DFT results

monoclinic ordered Sn0.5Si0.5O2 (P21, monoclinic) by DFT-PBEsol (remark: doubtful) -> hole effective mass mh* harmonically averaged over directions 5.157 m₀
ZrSi4C5 (P3m1) by DFT-PBEsol -> heat of formation -0.11 eV/atom